First-principles data

Within LAK ΔSCF on r2SCAN geometries, a random atom in amorphous In-Ga-Zn oxide (In:Ga:Zn = 1:3:6) (defect-free) (remark: not checked against measurements; a learned potential made the glass) is found to have an average Ga 2p binding energy shift of 16 sites with respect to the Ga average in the defect-free film of 0.00 eV, a lowest Ga 2p core-level shift among 16 sites, relative to the mean Ga 2p binding energy of the defect-free film of -0.36 eV, a XPS binding-energy shift of Ga 2p from the gallium average in the defect-free film (highest value among 16 sites) of 0.41 eV, a Ga 2p XPS BE shift variability between sites (1 SD, n = 16) of 0.22 eV, a Ga 2p XPS binding-energy shift from the element's average in the defect-free film (mean over the 13 sites 4-fold coordinated by O) of 0.03 eV and a Ga 2p XPS binding-energy shift from the element's average in the defect-free film (mean over the 3 sites 5-fold coordinated by O) of -0.15 eV. Within DD-PBE0 on HSE06 geometries, the nitrogen–nitrogen complex (N<sub>O</sub>–N<sub>O</sub>) in theta-Al<sub>2</sub>O<sub>3</sub> (charge: -1 e, spin: 1/2, sites: O (CN 3, avg. O–Al 1.79 Å) and O (CN 3, avg. O–Al 1.79 Å), point group: ~C_2h) (remark: this charge is never the stable one) is found to have a total net spin on aluminum atoms of 0.01 electrons, a total net spin on nitrogen atoms of 0.95 electrons and a total net spin on oxygen atoms of 0.04 electrons. A Ga atom (with a share of the trapped electrons; neighbours O at 1.88, 1.91 and 1.94 Å; nearest metal Ga at 2.76 Å; 1.49 Å from the defect) at an O vacancy with one H 2.4 Å away (charge -1; as H on metal; the missing O was bonded to 3 Ga; the metals nearest to the vacant site are Ga at 1.5 Å, Ga at 1.7 Å, Ga at 2.1 Å, Ga at 3.1 Å and Zn at 3.4 Å) in amorphous oxide of Ga and Zn in the atomic ratio 5:1 was studied in HSE06 ΔSCF on r2SCAN geometries (remark: not checked against measurements; a learned potential made the glass; metals trap two of the electrons; without the cell's charged background, about 0.2 eV higher per unit of positive charge), where its core-electron binding energy shift ΔCEBE of Ga 2p from the Ga mean in the defect-free film equals -0.98 eV. Within r2SCAN, the magnesium–tantalum complex (Mg<sub>Hf</sub>–Ta<sub>Hf</sub>) in monoclinic HfO<sub>2</sub> (P2<sub>1</sub>/c) (lowest-energy structure taken separately for each charge) (remark: the pair may not be bound; one charge would lose its carrier to a band; not checked against measurements) is found to have a (2−/3−) thermodynamic transition level above the valence band edge of 4.77 eV, a pressure coefficient of the (-2/-3) transition level relative to the valence band maximum of 30 meV/GPa and a shift per unit pressure of the (-2/-3) trap depth measured from the conduction band edge, E<sub>C</sub> − E<sub>T</sub> of -24 meV/GPa. Within r2SCAN-D4/SMD//B3LYP-D4 with no outer waters, the aqueous conversion of [Hf(C9H6NO)(OH)5]²⁻ (pentagonal bipyramidal, singlet, ligand bound by 1 phenolic O and 1 ring N) to [Hf(C9H6NO)(OH)5]²⁻ (octahedral, singlet, ligand bound by 1 phenolic O) (ligand, in any protonation state: 8-hydroxyquinolinate) (remark: not checked against measurements) is found to have a standard Gibbs energy difference (products − reactants) at 25 °C of -0.1 kJ/mol. An N atom (bonded to 4 Ga at 1.90 to 2.00 Å; 2.3 Å from the defect's centre; 6.2 Å into the GaN from the interface at the N face (000-1) of GaN) at interstitial H (charge -1; 4.9 Å into the GaN from the interface at the N face (000-1) of GaN) in a stack of Al<sub>2</sub>SiO<sub>5</sub>/GaN(0001) was studied in PBEsol ΔSCF on HSE06 geometries (remark: atoms' shifts narrowly missed their lab check; one small model of the interface), where its N 1s core-level shift relative to the same atom in the defect-free structure equals -0.57 eV, its initial-state contribution to the N 1s core-level shift relative to the same atom without the defect equals -0.53 eV and its final-state contribution to the N 1s core-level shift relative to the same atom without the defect equals -0.04 eV. Osmium impurity atoms dissolved in RuSi (Pm-3m) (Δμ<sub>i</sub> ≤ 0 and vacancy E<sub>f</sub> ≥ 0 as the only bounds on the rich limits, no limits from other compounds) was studied in optB86b-vdW on r2SCAN geometries (remark: not checked against measurements), where its activation energy for interstitial diffusion at equilibrium under Ru-rich conditions, referenced to the most stable site equals 8.23 eV and its activation energy for interstitial diffusion at equilibrium under Si-rich conditions, referenced to the most stable site equals 8.83 eV. Within r2SCAN+rVV10//rev-vdW-DF2, SiHCl<sub>3</sub>* → SiHCl<sub>2</sub>* + Cl* on Mo-precovered, Si-terminated tetragonal MoSi<sub>2</sub>(112) (19.4 Mo/nm²) (surface cell area 1.24 nm²) (remark: the same calculation in rev-vdW-DF2 missed its lab check on clean surfaces' barriers; an adsorbed state may be short-lived; it may split as it lands; no saddle was found on the path; further bonds break past the saddle) is found to have a ΔE<sub>max</sub> of the proposed path vs. adsorbed reactant of 0.22 eV. Within HSE06-D3(BJ)//r2SCAN+rVV10, the reaction Zr* + 4 F* + 3 iPrOH(g) → ZrF(OiPr)3(g) + 3 HF(g) at the added Zr atom (originally bonded to 6 F) on β-ZrF<sub>4</sub>(100) carrying one extra ZrF<sub>4</sub> formula unit (1.54 nm² surface cell) (remark: r2SCAN+rVV10 missed its lab check on which materials etch) is found to have an overall reaction energy per atom removed of 2.69 eV. Within HSE06, the carbon–tungsten complex (C<sub>O</sub>–W<sub>In</sub>) in c-In<sub>2</sub>O<sub>3</sub> (lowest-energy structure taken separately for each charge) (remark: not checked against measurements) is found to have a lowest eigenvalue of the elastic dipole tensor in charge state +3, with the Fermi level at the VBM (positive for lattice expansion) of 0.3 eV, a middle eigenvalue of the elastic dipole tensor, charge state +3, E<sub>F</sub> at the valence band maximum (positive for lattice expansion) of 5.5 eV and a P<sub>max</sub>(q = +3, E<sub>F</sub> = E<sub>VBM</sub>), largest eigenvalue of the elastic dipole tensor (positive = expansion) of 7.9 eV. The 12 O atoms (those within 4 Å of the defect) at an O vacancy holding one H (charge -1; as H on metal; the missing O was bonded to 3 In and 1 Zn; nearest metals In at 2.1 Å, In at 2.1 Å, Zn at 2.2 Å, In at 2.6 Å and Zn at 3.7 Å) in amorphous InGaZnO_x (In/Ga/Zn molar ratio 10/1/1) was studied in r2SCAN (remark: not checked against measurements; a learned potential made the glass; it may ionize in a larger cell; metals trap two of the electrons, and in HSE06 such forms are almost never as stable as charge +1; without the cell's charged background, about 0.2 eV higher per unit of positive charge), where its mean initial-state chemical shift in O 1s binding energy with respect to the same sites in the defect-free host equals -0.16 eV. Within r2SCAN, diffusion of B along the fcc Ir Σ5 (310)[001] symmetric tilt GB (remark: this method missed its lab check) is found to have an interstitial B migration energy along [001] of 1.07 eV and an interstitial B migration energy along [1-30] of 1.02 eV. WO<sub>2</sub>Cl<sub>2</sub>* → WO<sub>2</sub>Cl* + Cl* on O-precovered, Si-terminated tetragonal WSi<sub>2</sub>(112) (12.9 O/nm²) (surface cell area 1.24 nm²) was studied in harmonic transition-state theory on optB88-vdW//rev-vdW-DF2 (remark: the same calculation in rev-vdW-DF2 missed its lab check on clean surfaces' barriers; the surface itself rearranges; the layer rearranges into a higher form than its reference, and a lower one may exist; may include a further rebuilding of the surface), where its log10 of the reverse rate coefficient in s⁻¹ per surface site at 300 °C, for unit coverages of the reacting species equals -3.1. Within HSE06, the cadmium–cadmium complex (Cd<sub>Ga</sub>–Cd<sub>Ga</sub>) in GaP (lowest-energy structure taken separately for each charge) (remark: not checked against measurements) is found to have a relaxation volume of the defect with charge -1, electron chemical potential at the VBM of 17.7 Å^3, a relaxation volume ΔV<sub>rel</sub> of the -1 charge state, Fermi energy at the conduction band edge of 20.9 Å^3, a biaxial strain coefficient of the defect formation energy ((001) plane, tensile positive), lowest value over all orientations, charge state -1, Fermi energy at the valence-band edge of -134 meV/%, a largest (most positive) strain derivative of the formation energy among defect orientations, (001) biaxial tension, charge state -1, Fermi level at the valence band maximum of -64 meV/%, a lowest slope of formation energy vs. tensile strain among defect orientations, uniaxial stress along [110], charge -1, Fermi level at the valence band maximum of -75 meV/% and a formation energy change per unit tensile strain under [110] uniaxial stress, highest value over orientations, q = -1, E<sub>F</sub> at the valence band maximum of 13 meV/%. Within HSE06-D3(BJ)//r2SCAN+rVV10, the etch step (*Si)3Si(OH) + HF(g) + H2O(g) → (*Si)2SiF(OH) + *SiH + H2O(g) (HF breaking the Si-Si back bond, with H2O as the proton's relay) on Si(111), with one OH on each top Si atom (1.15 nm² cell) (remark: not checked against measurements) is found to have a total binding energy of the two coadsorbed reactants relative to the free molecules and surface (negative if bound) of -1.64 eV, an overall reaction energy (isolated reactants to isolated products) of -0.60 eV, a reaction energy from separated reactants to adsorbed products of -1.12 eV and a desorption energy E<sub>des</sub> of the volatile product of 0.51 eV. Within rev-vdW-DF2, the band of the rock of CH3 bonded to N (mixed with the antisymmetric N-C stretch of CH3 bonded to N; the 2nd highest in wavenumber of 3 such; one mode per cell) at the reacting site before the step O-Hf(C5H5)(NMe2)(OH)* + H2O → O-Hf(C5H5)(OH)2* + HNMe2 (earlier: HfCp(NMe2)3 binds at O-H and loses NMe2 as HNMe2, then H2O replaces the grafted group's NMe2 with OH, releasing HNMe2) on α-cristobalite SiO2(101) with 4.9 single silanols per nm² (1.6 nm² cell) (remark: such values missed their lab check in r2SCAN+rVV10) is found to have a harm. freq. of 1126 1/cm. Vanadium substituting for titanium in antiferrodistortive SrTiO<sub>3</sub> (charge -1, spin 1, about C1 symmetry, nucleus: O with 1 Ti at 1.88 Å, 1 V at 1.99 Å and 3 Sr at 2.66 to 2.76 Å, 1.99 Å from the atom with the most spin, mean of 2 alike) was studied in HSE06 (remark: some of the distortion may be the host's own), where its ¹⁷O isotropic hyperfine coupling constant equals 3.52 MHz, its electron–nuclear dipolar coupling constant T for ¹⁷O (A∥ = A<sub>iso</sub> + 2T) equals -1.00 MHz, its ¹⁷O C<sub>Q</sub> equals -1.14 MHz, its EFG asymmetry parameter η equals 0.47, its Voronoi spin population of the atom equals 0.008 electrons and its N<sub>s</sub>↑ − N<sub>s</sub>↓ in the atom's PAW sphere equals -0.001 electrons. Within HSE06, O_i near the m-HfO<sub>2</sub>(001)/a-SiO<sub>2</sub> interface (z = 5.5 Å into a-SiO<sub>2</sub> (z = 0 at interface 1), nearest bonded atoms 1 O at q = +2 and 2 Si at q = -2) (remark: one site in one model; the defect moves or rebonds away from this site; its depth differs with its charge) is found to have a net spin magnetic moment in charge state +2 of 2 Bohr magnetons, a shortest bond length of the O atom, to O, charge state +2 of 1.190 Å, a q<sub>IAO</sub>(O), charge state +2 of 0.04 e and a maximum on-site spin moment from Hirshfeld partitioning, on O, charge state +2 of 1.00 Bohr magnetons. Within r2SCAN+rVV10, ZnO, layered hexagonal, buckling suppressed by constraint, cation-site dopants Li (8.33%) and Sc (8.33%) (σ = 0, single SQS configuration, Zn<sub>40</sub>Li<sub>4</sub>Sc<sub>4</sub>O<sub>48</sub>) is found to have an effective coordination number (ECN) of O of 4.4 and an average length of bonds to O of 2.025 Å. Within HISS, chromium substituting for magnesium (Cr<sub>Mg</sub>) in MgO (N↑ − N↓ equivalent to 3 μB at q = +1 and 4 μB at q = 0) (remark: this method missed its lab check) is found to have a (+/0) thermodynamic transition level above the valence band edge of 4.89 eV and a (+/0) thermodynamic transition level below the conduction band edge of 2.92 eV. the aqueous oxidation of the Si-H bond of Si(SiH3)(OH)2-H (a cluster model of silicon) by peracetic acid with HF (3 further explicit waters, etchant at 1 mol/L, its parts already together, multistep oxidation) was studied in ωB97M-V/C-PCM//B3LYP-D4 (remark: this method missed its lab check; the change with temperature is unreliable), where its base-10 logarithm of the per-bond Eyring rate in s⁻¹ at 80 °C and a pre-associated etchant concentration of 1 mol L⁻¹ equals -4.9. Within LAK with a full core hole on r2SCAN geometries, an O atom (neighbours Zn at 1.95 Å (which has 4 O), Zn at 2.00 Å (5 O), In at 2.20 Å (6 O), In at 2.35 Å (6 O)) in amorphous oxide of In and Zn in the atomic ratio 1:1 (pristine, quenched model 6, 1 eV broadening, energies calibrated against the measured ZnO peak) (remark: not checked against measurements; a learned potential made the glass) is found to have an O K-edge absorption intensity at the top of peak 1 of 3 (as a cross section) of 1.17 Mb, a σ<sub>peak</sub> (O K-edge, 2nd of 3 peaks) of 0.60 Mb and an absolute height of the 3rd of 3 oxygen K-edge absorption peaks of 0.48 Mb. Within RPBE on rescaled rev-vdW-DF2 geometries, substitutional Pd at the Ir site 2.3 Å below the Al/Ir-terminated IrAl(110) surface (remark: the same calculation in rev-vdW-DF2 missed its lab check on pure metals) is found to have a substitutional formation energy E<sub>form</sub> (Pd supplied by solid palladium, Ir removed to solid iridium) of 0.06 eV and a segregation energy ΔE<sub>seg</sub> referenced to a like site 4.4 Å beneath the surface (negative values favour this site) of -0.34 eV. Ge on La's site next to Y on La's site in hexagonal La2O3 (P-3m1) (in its lowest form at each charge) was studied in r2SCAN (remark: not checked against measurements), where its relaxation volume of the defect with charge +1, electron chemical potential at the VBM equals -5.7 Å^3, its relaxation volume ΔV<sub>rel</sub> of the +1 charge state, Fermi energy at the conduction band edge equals -5.4 Å^3, its strain derivative of the defect formation energy, dE_f/dε, for biaxial tension in the (001) plane, q = +1, E<sub>F</sub> at the VBM equals 347 meV/% and its dE^f/dε under [100] uniaxial tension, charge state +1, E<sub>F</sub> = E<sub>V</sub> equals 66 meV/%.